Simulation summary

When cubic NbK2SbO6 (Fm-3m) is calculated with PBE, the magnetic moment per atom is 0.00 μ_B/atom.
We ran r2SCAN+U on orthorhombic VNaF3 (Imma) and found that its magnetic moment per atom is 0.00 μ_B/atom.
We ran PBEsol on monoclinic Bi2TeO6 (P2_1/c) and found that its magnetic moment per atom is 0.00 μ_B/atom.
When orthorhombic Ni5SrAs3 (Cmcm) is calculated with r2SCAN, the magnetic moment per atom is 0.00 μ_B/atom.
We ran r2SCAN on hexagonal Be7Ni3Sc2 (P6/mmm) and found that its magnetic moment per atom is 0.00 μ_B/atom.
We ran PBE on tetragonal Nb8Ti5 (I4/m) and found that its magnetic moment per atom is 0.00 μ_B/atom.
When ScNiH4 (P4/mmm) is calculated with r2SCAN, the magnetic moment per atom is 0.00 μ_B/atom.
When monoclinic AuLiI4 (P2_1/c) is calculated with rev-vdW-DF2, the magnetic moment per atom is 0.00 μ_B/atom.
When tetragonal CoPrSi3 (I4mm) is calculated with PBE (remark: 4f moments left out), the magnetic moment per atom is 0.00 μ_B/atom.
We ran PBE on orthorhombic NiCo5Ce3 (Imma) and found that its magnetic moment per atom is 0.00 μ_B/atom.
When Fe2Sb2O7 (Fd-3m) is calculated with r2SCAN+U, the magnetic moment per atom is 0.00 μ_B/atom.
We ran r2SCAN on DyHO (I4/mmm) (remark: 4f moments left out) and found that its magnetic moment per atom is 0.00 μ_B/atom.